crystal & symmetry & system & functional & result \\
\hline
Ba$_{4}$SbTe$_{2}$Br & #139 & (100) facet, 3.4 Å film & r²SCAN & ionisation energy 3.13 eV \\
Ga$_{3}$PSb$_{2}$ & #25 & - & HSE06 & theoretical largest energy gap near the Fermi level 0.633 eV; theoretical HOMO-LUMO energy gap ΔE$_{HL}$ 0.633 eV \\
Pt$_{5}$Al & #189 & - & mBEEF & D(E) averaged from about 0.4 eV below to about 0.4 eV above E$_{F}$ 0.956 states/eV per atom \\
In$_{3}$Te$_{4}$ & #166 & - & optB88-vdW & D(E) averaged from about 0.4 eV below to about 0.4 eV above E$_{F}$ 0.265 states/eV per atom \\
SrZn$_{3}$Ga & #107 & substitutional Ge on the Ga site, 1 in 5 & HSE06 & D(E) averaged from about 0.4 eV below to about 0.4 eV above E$_{F}$ 0.354 states/eV per atom \\
Zr4NbC5 & R-3m & neutral C vacancy (site 2 of 3), 30-atom cell, from the pure elements & GGA-PBEsol & energy of formation 0.89 eV \\
Ti3InN & Pm-3m & Ge substituting for In, 25% Ge & GGA-PBEsol & lattice parameter a 4.128 Å; relative variation of the volume per atom -1.525 % \\
Nb$_{2}$Pd$_{2}$Pt & #63 & - & r²SCAN & formation enthalpy -0.43 eV per atom \\
GaAl$_{7}$Sb$_{2}$As$_{6}$ & #25 & - & r²SCAN & electron effective mass 0.12 m_e \\
Hf$_{2}$Pt$_{2}$AlSb & #122 & (110) facet, 6.6 Å film & MACE-MPA-0+D3(BJ) (machine-learned potential) & surface formation energy 2.01 J m-2 \\
beryllium diphosphide & #14 & neutral interstitial Cu, 24-atom cell & r²SCAN & maximum change in position of a host atom 0.085 Å \\
BaMg$_{2}$AgIn & #107 & - & r²SCAN & D(E) averaged from about 0.4 eV below to about 0.4 eV above E$_{F}$ 0.690 states/eV per atom \\